{"formula": "MoN", "sg": "Pnma, no. 62", "case": "He at a vacancy trap on the N sublattice, He next to 4 Mo and 3 N, including the vacancy's formation, He taken from He gas, removed N referred to the pure element", "xc": "PBEsol on rescaled r²SCAN geometries", "remark": "not checked against measurements; the defect's cell may have distorted, which slightly raises its energy", "heat of solution without zero-point correction [eV]": 5.78, "ZPE-corrected solution energy (ZPE from r2SCAN) [eV]": 5.88}
{"formula": "gaseous MoOCl(NEt2)", "case": "name: chloro(diethylamido)oxomolybdenum", "xc": "G0W0@ωB97X-D3(BJ)//ωB97X-D3(BJ)", "remark": "not checked against measurements; a ground state's spin is unsure", "negative of the energy of occupied level 19 relative to vacuum, counted from the highest, degenerate levels grouped [eV]": 13.7, "negative of the energy of occupied level 20 relative to vacuum, counted from the highest, degenerate levels grouped [eV]": 14.7, "negative of the energy of occupied level 21 relative to vacuum, counted from the highest, degenerate levels grouped [eV]": 15.2, "negative of the energy of occupied level 22 relative to vacuum, counted from the highest, degenerate levels grouped [eV]": 15.8, "negative of the energy of occupied level 23 relative to vacuum, counted from the highest, degenerate levels grouped [eV]": 16.6, "negative of the energy of occupied level 24 relative to vacuum, counted from the highest, degenerate levels grouped [eV]": 16.7}
{"formula": "single Os atom adsorbed on W(100)", "xc": "r²SCAN+rVV10", "remark": "this method missed its lab check on metal adatoms; the program warned about an electronic state; the slab's magnetism may be an artefact", "adsorption energy referenced to the isolated gas-phase atom (negative if bound) [eV]": -8.397}
{"formula": "HfN", "sg": "Fm-3m", "case": "randomly placed Cu atoms on Hf sites, 12.0 per 100 lattice sites, or 24% of the Hf sites, atoms at rest, averaged over directions", "xc": "PBEsol + Kubo-Greenwood", "remark": "over 15% unsure, as the sampled cells differ; the lattice partly rebuilt itself on relaxing; not fully relaxed", "ρ_res [μΩ cm]": 208, "residual resistivity per unit defect concentration [μΩ cm per % of sites]": 17}
{"formula": "tetragonal P42/nmc phase of Hf0.5Zr0.5O2 with La (6.25% of cation sites) and Gd (6.25% of cation sites), charge-balanced by vacancies on 3.12% of the O sublattice", "case": "stress-free, one quasi-random Hf14Zr14La2Gd2O62 cell", "xc": "HSE06 on r²SCAN+rVV10 geometries", "remark": "not checked against measurements; 4f levels left out", "highest occupied energy level vs. that of the polar Pca2_1 polymorph, aligned on the anions [eV]": -0.02, "conduction band edge relative to that of the polar Pca21 phase, with levels aligned at the anions [eV]": 0.25}
{"formula": "amorphous SiO2 slab bearing 4.1 OH per square nanometer of surface", "case": "band of the C-C stretch of CH2 bonded to C and Si (mixed with the C-C stretch of CH3 bonded to C; rock of CH3 bonded to C; one mode per cell) at the reacting site after the step O-H* + O-Si(nPr)Cl2* → (O)2Si(nPr)Cl* + HCl (earlier: Si(nPr)Cl3 binds at O-H and loses Cl as HCl), 1.5 nm² cell", "xc": "GGA-PBEsol", "remark": "one small patch, and a learned potential made the glass; the product may have lower forms", "average length of the bonds undergoing the stretching vibration [Å]": 1.531}
{"formula": "vacant O site near the boundary between Al2SiO5 and GaN(0001)", "case": "3.7 Å into the amorphous Al2SiO5 from interface 2, the N face, (000-1), of GaN against Al2SiO5, at a site bonded to 1 Al + 1 Si", "xc": "HSE", "remark": "one site in one model", "net spin moment of the cell at charge +2 [Bohr magnetons]": 0.00, "shortest Si–Al separation across the vacancy, charge state +2 [Å]": 5.23}
{"formula": "gaseous AlCl3(NHMe2)", "case": "name: trichloro(dimethylamine)aluminium", "xc": "G0W0@ωB97X-D3(BJ)//ωB97X-D3(BJ)", "remark": "not checked against measurements", "negative of the energy of occupied level 2 relative to vacuum, counted from the highest, degenerate levels grouped [eV]": 11.5, "negative of the energy of occupied level 3 relative to vacuum, counted from the highest, degenerate levels grouped [eV]": 11.8, "negative of the energy of occupied level 4 relative to vacuum, counted from the highest, degenerate levels grouped [eV]": 11.8, "negative of the energy of occupied level 5 relative to vacuum, counted from the highest, degenerate levels grouped [eV]": 13.0, "negative of the energy of occupied level 6 relative to vacuum, counted from the highest, degenerate levels grouped [eV]": 13.0, "negative of the energy of occupied level 7 relative to vacuum, counted from the highest, degenerate levels grouped [eV]": 14.7}